Calculated properties

## Cr (Im-3m), (001) surface, 5.6 Å film
PBEsol results
remark: doubtful
mean distance to the nearest neighbour: 2.305 Å
distance between the film's outermost nuclei: 3.910 Å
shortest distance between two atoms: 2.305 Å

## MgPb (Pmma)
PBE results
density of states within about 0.2 eV of the Fermi level: 0.392 states/eV per atom
mean Fermi velocity: 12.54 10⁵ m/s